Calculated properties

initially bare 4H-SiC(11-20) after adsorption of 7.5 O per nm², 1.07 nm² cell by r2SCAN+rVV10 (remark: a rebuilt layer, which a real surface needn't reach; from a provisional projection) -> mean O-Si ICOHP for added O bonded to 2 Si -8.45 eV, mean ICOBI per O–Si bond, added O with 2 Si neighbors 0.75
platinum (Fm-3m, #225), in tension along [111], other stresses relaxed by DFT-r2SCAN (remark: a lower, probably false magnetic state was set aside) -> lateral strain ε_lat normal to the plane containing the load axis and [1-10] at 1% longitudinal tensile strain -0.4 %, lateral strain ε_lat normal to the plane containing the load axis and [1-10] at 2.5% longitudinal tensile strain -0.9 %
3R-molybdenum disulfide, substitutional Gd impurity at the Mo site (Gd_Mo), with the pure elements as reservoirs by DFT-HSE06 (remark: a hybrid suits this metal reservoir poorly; the guest's 4f shell is frozen; not checked against measurements) -> defect formation energy with EF halfway between the VBM and CBM 0.83 eV, most stable charge state with the Fermi level at midgap -2 e, E_f(q = -1, EF = E_VBM) 1.51 eV, E_f(q = -2, EF = E_VBM) 2.13 eV, E_f(q = -3, EF = E_VBM) 3.25 eV
platinum dialuminide (Fm-3m, #225), fluorite-type structure, under a constant hydrostatic pressure of 4 GPa, in tension along [100], other stresses relaxed, stress and strain counted from the hydrostatic state by DFT-PBEsol (remark: past the first instability in r2SCAN) -> true stress σ at a tensile strain of 55% 42.3 GPa, true stress σ at a tensile strain of 57.5% 42.2 GPa, true stress σ at a tensile strain of 60% 41.7 GPa, true stress σ at a tensile strain of 62.5% 40.8 GPa
monoclinic zirconia, substitutional Au impurity at the Zr site (Au_Zr), charge +2, spin 1/2, about C1 symmetry, nucleus: O with 3 Zr at 2.07 to 2.13 Å, 2.66 Å from the atom with the most spin by DD-PBE0 on HSE06 geometries -> isotropic part of the ¹⁷O hyperfine tensor -8.92 MHz, uniaxial hyperfine constant b of the oxygen-17 nucleus (A∥ = a + 2b) -12.8 MHz, N↑ − N↓ in the atom's Voronoi cell 0.075 electrons
added Zr atom in a-SiN:H (H content 20 at.%), mean over cells' lowest sites by r2SCAN+rVV10 on r2SCAN geometries (remark: not checked against measurements; the glass is a bond-switching model; the guest binds to a flaw of the glass in some cells) -> (0/2+) transition level above the valence band 1.54 eV
amorphous In-Ga oxide (In:Ga = 1:5), O atom (bonded to 1 In and 2 Ga; 2.91 Å from the defect) at an O vacancy (charge +2; the missing O was bonded to 3 Ga; nearest metals Ga at 2.2 Å, Ga at 2.3 Å, Ga at 2.3 Å, Ga at 3.4 Å and In at 3.4 Å) by DFT-r2SCAN (remark: not checked against measurements; a learned potential made the glass; without the cell's charged background, about 0.2 eV higher per unit of positive charge; with the core hole its sign may differ) -> initial-state ΔBE(O 1s) vs. the O mean in the defect-free film 0.38 eV, initial-state O 1s core-level binding energy shift relative to the same atom in the defect-free structure 0.63 eV
bare non-crystalline HfO2, O atom (bonded to H and C, and to Hf of the surface; donating an H bond to O) of intact adsorbed MeOH, coverage 0.84 per nm² by r2SCAN on r2SCAN+rVV10 geometries (remark: one small patch, and a learned potential made the glass; at best metastable, as a reacted form is lower) -> Bader charge on O in the ground state -1.28 e, Bader charge on O in the core-hole state, including the charge of the hole -0.79 e, Bader electrons gained by the adsorbate upon core-hole creation (overestimates the charge transfer) 0.22
reaction Co(tmeda)Cl2* → Co(CH3N(CH2)CH2CH2N(CH3)CH3)Cl2* + H* on Si-terminated CoSi2(111) precovered with 6.1 Co per nm², 1.49 nm² cell, tmeda: tetramethylethylenediamine by harmonic transition-state theory on optB88-vdW//rev-vdW-DF2 (remark: the same calculation in rev-vdW-DF2 missed its lab check on clean surfaces' barriers; the barrier may be too high, as the path starts above the reactants' lowest state; may be too fast, as any rise to the separated fragments isn't counted) -> log10 γ at 300 °C, γ = reaction probability per gas-surface collision 0.0
V_Si near the HfSiO4/Si(001) interface, 8.6 Å into the Si from interface 1, the upper (001) face of Si against HfSiO4, at a site bonded to 4 Si by DFT-HSE06 (remark: one site in one model) -> total spin magnetization in charge state -2 0.00 μ_B, shortest distance between Si atoms on opposite sides of the vacancy, charge state -2 2.60 Å
gaseous WCl5(py), name: pentachloro(pyridine)tungsten by ωB97M-V//ωB97X-D3(BJ) -> W 5d component of the MO hosting the attached electron after geometry relaxation of the anion 66 %, Cl 3p component of the MO hosting the attached electron after geometry relaxation of the anion 26 %, C 2p component of the MO hosting the attached electron after geometry relaxation of the anion 5 %, root-mean-square radius of the excess electron's orbital at the optimized anion geometry 1.9 Å
H-Si(100) surface (2×1, 1 H on each dimer atom), etch step (*Si)2(*SiH)Si• + CCl4(g) → (*Si)2(*SiH)SiCl + CCl3(g) (the dangling bond taking Cl from CCl4), 1.18 nm² cell by RPBE//r2SCAN+rVV10 (remark: not checked against measurements) -> E_ads of the reactant (negative if bound) 0.26 eV, energy of reaction for infinitely separated reactants and products -1.29 eV, energy change on forming the adsorbed products from the separated reactants -1.18 eV, desorption energy of the gas-phase product -0.12 eV
bare p(2×2)-reconstructed Ge(100) surface (buckled dimers), etch step COF2(g) → COF (on 1 Ge) + F (on 1 Ge) (COF2 breaking its C-F bond), 1.28 nm² cell by r2SCAN+rVV10 (remark: the path starts from an adduct; the saddle covers only a later part of the step) -> zero-point vibrational energy (ZPVE) correction to the barrier height from the adsorbed state -0.03 eV
gas-phase dissociative ionization e⁻ + Si(GeH3)(NMe2)3 → Si(GeH3)(NMe2)2⁺ + NMe2 + 2 e⁻ by ωB97M-V//ωB97X-D3(BJ) (remark: not checked against measurements) -> thermochemical threshold at 0 K 9.27 eV
Ir interstitial in amorphous SiBCN with an H content of 8%, charge 0, mean over cells by PBEsol on r2SCAN geometries (remark: not checked against measurements; the glass is a bond-switching model; the guest binds to a flaw of the glass in some cells; charge or spin leaves the guest in some cells; an electronic state is unsure; may be too low, as a lower state was found; a lower path may be missing) -> diffusion barrier for 10 Å of travel starting at the global-minimum site 5.51 eV
Q³ α-cristobalite SiO2(101) surface (4.9 SiOH nm⁻²), loss peak (mostly the O-H stretch of weakly hydrogen-bonded OH bonded to Si) in the infrared difference spectrum (after less before, reacting groups only, field normal to the surface, 20 cm-1 line width) of the step O-HfCl3* + iPrOH → O-HfCl2(OiPr)* + HCl (earlier: HfCl4 binds at O-H and loses Cl as HCl), 1.6 nm² cell by r2SCAN+rVV10 (remark: such values missed their lab check in r2SCAN+rVV10; the product may have lower forms) -> band position (harmonic approximation) 3781 cm⁻¹
InGaZnO4 (R3m) with Mn on 11.1% of the Ga sites (1.4×10²¹ cm⁻³), crystal with Ga and Zn in separate layers, periodic array of neutral dopants, at the undoped r2SCAN lattice, no spin-orbit coupling by LAK on r2SCAN geometries (remark: not checked against measurements) -> rms electron–impurity matrix element times supercell volume at momentum transfer 0.73 Å⁻¹, 1.51 eV from the band edge 51 eV Å³
one niobium atom on free-standing monolayer 1H-MoTe2 with one molybdenum vacancy by rev-vdW-DF2 on r2SCAN+rVV10 geometries (remark: the same calculation in r2SCAN+rVV10 missed its lab check) -> binding energy at the most stable site, relative to the free atom (positive = bound) 11.52 eV, ETS − E_free atom for penetration through the sheet -4.33 eV, energy of the lowest-energy site referenced to the adatom on the pristine sheet -9.13 eV, energy of the penetration transition state referenced to the adatom on the pristine sheet -1.93 eV
gaseous ZnEt(NMe2), name: (dimethylamido)(ethyl)zinc by G0W0@ωB97X-D3(BJ)//ωB97X-D3(BJ) -> binding energy of the occupied level numbered 1 from the HOMO, degenerate sets counted once 7.8 eV
gallium arsenide, pair made of Ga on the As site and a substitutional Si impurity at the As site (Ga_As–Si_As), charge +1, spin 1, about Cs symmetry, nucleus: As with 4 Ga at 2.43 to 2.47 Å, 4.03 Å from the atom with the most spin, mean of 2 alike by PBEsol on HSE06 geometries (remark: the ground state is unsure; a mean over unlike nuclei or directions; not a gapped ground state in this method; the isotropic part lacks core polarization; in a test radical the isotropic part was over 25% off the all-electron value) -> ⁷⁵As isotropic hyperfine coupling constant a_iso 13.4 MHz, ⁷⁵As anisotropic HFCC (A∥ − A_iso)/2 7.77 MHz
Co(CO)3(NO) adsorbed on the H-precovered (4.4 nm⁻²), Al/Co-terminated CoAl(110) surface, 0.91 nm² cell by rev-vdW-DF2 (remark: this method missed its lab check on clean surfaces) -> adsorption energy (negative values indicate binding) -2.83 eV
Si_2Ge≡Ge• dangling bond with added F, near the SiO2/relaxed Si0.5Ge0.5(001) interface, 0.9 Å into the Si0.5Ge0.5 from interface 1 by DFT-HSE06 (remark: one site in one model; the site was built around H, so may be tight; a lower structure may be missing; not checked against measurements) -> passivation reaction energy relative to F2 molecules, with the Fermi level at Si0.5Ge0.5 midgap (negative if exothermic) -3.91 eV, defect passivation reaction energy from HF evolving 1/2 H2, exothermic negative, EF at midgap of Si0.5Ge0.5 -1.00 eV
amorphous indium gallium oxide with an atomic In:Ga ratio of 2:1, O atom (neighbours In at 2.08 Å (which has 5 O), In at 2.12 Å (5 O), In at 2.18 Å (5 O), In at 2.61 Å (6 O); 2.58 Å from the defect) at interstitial H (charge -1; as H on metal; nearest metals In at 1.9 Å, In at 1.9 Å, Ga at 2.3 Å, In at 3.2 Å and Ga at 3.3 Å) by HSE06 ΔSCF on r2SCAN geometries (remark: not checked against measurements; a learned potential made the glass; usually not the lowest form at this charge; without the cell's charged background, about 0.2 eV higher per unit of positive charge) -> core-electron binding energy shift ΔCEBE of O 1s from the O mean in the defect-free film -0.31 eV
aqueous-phase [Mo(C6H4O2)(OH)2(H2O)2], distorted octahedral, triplet, ligand bound by 2 phenolic O; ligand, in any protonation state: catecholate by ωB97M-V/SMD//B3LYP-D4 with no outer waters -> lowest Wiberg bond order from Mo to the ligand's phenolic O 0.60, highest Wiberg bond order from Mo to the ligand's phenolic O 0.64, smallest Wiberg bond order among the Mo–OH bonds 0.76, highest WBI among the Mo–OH bonds 0.85, lowest Mo–H2O bond order (Wiberg) 0.23, largest Mo–water Wiberg bond order 0.28
amorphous mixed oxide of indium, gallium and zinc in the atomic proportions 3:2:1, O atom (neighbours Ga at 1.82 Å (which has 4 O), Ga at 1.83 Å (4 O), In at 2.11 Å (6 O)), defect-free, quenched sample 4, 1 eV broadening, energy scale calibrated to ZnO's measured peak by r2SCAN with a full core hole (remark: such values missed their lab check; a learned potential made the glass) -> O K-edge absorption onset at a cross section of 0.25 Mb 532.43 eV, centre of gravity of the oxygen K-edge X-ray absorption spectrum over 528–548 eV 539.03 eV, O K-edge XAS peak position (1st of 2 peaks) 534.3 eV, absorption peak position E_peak at the O K edge (peak 2 of 2) 537.7 eV
zinc blende SiGe, substitutional Hg impurity at the Si site (Hg_Si), an ordered alloy, charge -1, spin 1/2, about Cs symmetry, nucleus: Ge with 3 Si at 2.37 to 2.38 Å and 1 Hg at 2.63 Å, with the most spin by DFT-HSE06 (remark: sensitive to the k-mesh; the isotropic part lacks core polarization) -> isotropic component of the germanium-73 hyperfine tensor -45.3 MHz, ⁷³Ge anisotropic hf coupling A_aniso (A∥ = A_iso + 2A_aniso) -16.6 MHz
the reaction Cu(hfac)(vtms)* → Cu(hfac)* + vtms* on Cu(111), hfac: hexafluoroacetylacetonate, vtms: vinyltrimethylsilane, SiC5H12 by RPBE//rev-vdW-DF2 (remark: only an estimate, as no saddle converged) -> transition-state energy relative to the gas-phase reactant 2.19 eV
β-Ga2O3 (C2/m), Ca on Ga's site next to a vacancy of O, charge +3, spin 1, on the Ga site with 4 O at a mean 1.84 Å and the O site with 3 Ga at a mean 1.91 Å, about C1 symmetry, nucleus: Ga with 4 O at 1.83 to 1.85 Å, 3.32 Å from the atom with the most spin by DD-PBE0 on HSE06 geometries -> ⁶⁹Ga quadrupolar coupling constant CQ 15.9 MHz, N↑ − N↓ in the atom's Voronoi cell -0.003 electrons
amorphous mixed oxide of indium, gallium and zinc in the atomic proportions 5:1:6, Zn atom (bonded to 4 O; 3.70 Å from the defect) at an O vacancy (charge +2; the missing O was bonded to 2 In and 1 Ga; nearest metals Ga at 1.8 Å, In at 2.4 Å, In at 2.6 Å, Zn at 3.2 Å and In at 3.5 Å) by DFT-r2SCAN (remark: not checked against measurements; a learned potential made the glass; without the cell's charged background, about 0.2 eV higher per unit of positive charge; with the core hole its sign may differ) -> initial-state ΔBE(Zn 1s) vs. the Zn mean in the defect-free film -0.20 eV, initial-state Zn 1s core-level binding energy shift relative to the same atom in the defect-free structure -0.03 eV
trinickel silicide (Pm-3m, #221), vacancy-assisted Cu migration, on Ni's site, paired with a vacancy of Ni by RPBE on r2SCAN geometries (remark: not checked against measurements) -> binding energy of the solute–vacancy pair (positive values mean binding) 0.07 eV
Zn4SeS3 (P-43m), Zr on Zn's site, an ordered alloy by DD-RSH-CAM -> nearest-neighbour distance dNN of Zr (neighbour: S), charge -1 2.45 Å, displacement of Zr from the lattice site in charge state -1 0.38 Å
O dangling bond (backed by three Hf) with added H near the interface of amorphous HfO2 on monolayer MoS2, 1.5 Å into the amorphous HfO2 from interface 2 by HISS (remark: one site in one model; a lower structure may be missing; not checked against measurements) -> energy released on binding a free H atom, with the defect in charge state 0 both before and after 5.09 eV, binding energy relative to a free H atom, positive if bound, Fermi level at the gap center of 1L MoS2 4.42 eV, ΔEb (positive if bound) vs. a free H atom, EF = Ec of monolayer MoS2 3.35 eV